Simulation summary

aqueous cleavage of the Si-Ge bond of Si(OSiH3)(GeH3)2-GeH3 (a cluster model of SiGe under its native oxide) by HF, 3 further explicit waters, etchant at 1 mol/L, an alternative to the lowest path found, associative path by PBE0-D3(BJ)/SMD//B3LYP-D4 (remark: this method missed its lab check; ωB97M-V's barriers for Ge and SiGe are far above those from measured etch rates) -> Gibbs free energy barrier at 25 °C (largest rise from the reactants or any preceding minimum) 88.6 kJ mol⁻¹
TiCl4 on the bare GaN(10-10) surface, coverage 1.01 per nm², intact by r²SCAN+rVV10 (remark: partly dissociated, with a bond stretched by over 18%) -> adsorbate net charge from Bader analysis -0.44 e, ΔE_vac on adsorption 0.52 eV